First-principles data

* Zn2SnGeP4 [I-4]: DFT-r2SCAN magnetic moment per atom 0.0 μ_B/atom
* BaAsF [P21/m]: r2SCAN+rVV10 magnetic moment per atom 0.0 μ_B/atom
* Hg4CdSe5 [I-4m2]: r2SCAN+rVV10 magnetic moment per atom 0.0 μ_B/atom
* monoclinic Y4Mg3Ir2 [P2/m]: DFT-r2SCAN magnetic moment per atom 0.0 μ_B/atom
* Ba2HoNbO6 [Fm-3m]: DFT-r2SCAN (remark: 4f moments left out) magnetic moment per atom 0.0 μ_B/atom
* orthorhombic Y6CdIn5 [Immm]: DFT-r2SCAN magnetic moment per atom 0.0 μ_B/atom
* Sb2TeS2 [R-3m]: r2SCAN+rVV10 magnetic moment per atom 0.0 μ_B/atom
* tetragonal Ca2Zn3S5 [I-4m2]: DFT-HSE06 magnetic moment per atom 0.0 μ_B/atom